With r²SCAN, we obtain for the trigonal Ag3In2 (11-22) surface (P-3m1) (remark: perhaps lowered by a distortion) a specific surface energy of 0.44 J/m².